Computed values

Calculations on the band of the umbrella of CH3 bonded to C (2 modes per cell) at the reacting site after the step O-H* + O-Hf(NEtMe)3* → (O)2Hf(NEtMe)2* + HNEtMe (earlier: Hf(NEtMe)4 binds at O-H and loses NEtMe as HNEtMe) on amorphous SiO2 with 4.1 OH per nm² (1.5 nm² cell) with GGA-PBEsol (remark: not checked against measurements; one small patch, and a learned potential made the glass; the product may have lower forms) yield an infrared intensity I⊥ (per cell, field perpendicular to the surface plane) of 11 km/mol.
Calculations on a free-standing (001) film of 2 cation layers cut from monoclinic (P21/c) HfO2 (in-plane lattice relaxed, with areas as cut, bare) with r²SCAN+rVV10 (remark: not checked against measurements; the film left that phase as it relaxed, and what it became depends on the search) yield an average Bader charge per cation in cation layer 1 from each surface, both sides averaged of 2.58 e.
With GGA-PBEsol, we obtain for TiO2:Hf (α-PbO2 structure, 4 Hf_Ti in the 8-f.u. cell) (1 SQS cell, stress = 0) (remark: the same calculation in r2SCAN+rVV10 missed its lab check; these methods wrongly put other TiO2 phases below rutile; the α-PbO2-type cell's phonons weren't tested) an E_rel (rutile reference) of -59.7 meV per formula unit.
With LAK on r²SCAN geometries, we obtain for an O atom (bonded to 2 In and 2 Ga at 1.87 to 2.28 Å) in InGaZnO4 (amorphous, quench rate = 270 K/ps) (pristine, quenched model 7) (remark: such values missed their lab check; a learned potential made the glass) an electric quadrupole coupling constant C_Q of the O-17 nucleus of 2.99 MHz.
With r²SCAN+rVV10, we obtain for the reaction BH3(g) + Cl* → BH2* + HCl(g) (exchange with a surface group; the two bonds swap partners) at a surface Si atom on Si(110):Cl (surface supercell of 1.25 nm²) (remark: not checked against measurements; includes the strain of a crowded layer) a reaction energy ΔE, separated reactants → separated products of 0.34 eV.
With transition-state theory on rev-vdW-DF2//r²SCAN+rVV10, we obtain for the reaction Cl* + AlMe2* → AlMe2Cl (ligand's removal by a reducing agent's fragment; following AlMe2Cl → AlMe2* + Cl*; the grafted Al is bonded to three Ir of the surface) on bare Ir(111) (1.02 nm² cell) (remark: not checked against measurements; the products lie above the transition state) a log10 of the rate coefficient for crossing the barrier, in s⁻¹, at 100 °C of 11.0, a log10 of the rate coefficient for crossing the barrier, in s⁻¹, at 200 °C of 11.4, a log10 of the rate coefficient for crossing the barrier, in s⁻¹, at 300 °C of 11.6 and a log10 of the rate coefficient for crossing the barrier, in s⁻¹, at 400 °C of 11.8.
Calculations on B-doped tetragonal (P42/nmc) Hf0.5Zr0.5O2 with B on 6.25% of cation sites and compensating vacancies on 1.56% of O sites (stress-free, Hf15Zr15B2O63 SQS supercell, one configuration) with r²SCAN+rVV10 (remark: the tetragonal cell is distorted, and is tetragonal only on average) yield a B effective coordination number of 3.0, an average bond distance of B to its bonded neighbors of 1.395 angstrom, a Hf effective coordination number of 6.6, an average bond distance of Hf to its bonded neighbors of 2.133 angstrom, a Zr effective coordination number of 6.5 and an average bond distance of Zr to its bonded neighbors of 2.134 angstrom.
With RPBE ΔSCF on r²SCAN+rVV10 geometries, we obtain for a Cl atom (bonded to 3 Mo of the surface) of the adsorbed product of the step HfCl4 → HfCl3* + Cl* on p(2×1)-O/Mo(110) (0.5 ML, threefold hollow) (areal coverage of 0.89 per square nanometer) (remark: its lab check passed, but had no case like this; the product may have lower forms) a BE(Cl 2p3/2) relative to the Fermi edge with single-line experimental calibration of 199.01 eV.